diamond cubic Si (space group Fd-3m), Au on Si's site next to C on Si's site, charge -1, spin 1, about C3v symmetry, nucleus: Si with 4 Si at 2.36 to 2.37 Å, 5.97 Å from the atom with the most spin, mean of 6 alike by HSE (remark: the isotropic part lacks core polarization) -> isotropic ²⁹Si hyperfine coupling a -14.4 MHz, axial ²⁹Si hyperfine coupling b (A∥ = a + 2b) -2.18 MHz
zinc blende carborundum, C vacancy (V(C)), 3C polytype, charge +1, spin 1/2, about Cs symmetry, nucleus: Si with 4 C at 1.88 to 1.89 Å, 3.03 Å from the atom with the most spin, mean of 4 alike by PBEsol on HSE06 geometries (remark: not a gapped ground state in this method; the isotropic part lacks core polarization) -> isotropic ²⁹Si hyperfine coupling a -4.14 MHz, axial ²⁹Si hyperfine coupling b (A∥ = a + 2b) -0.58 MHz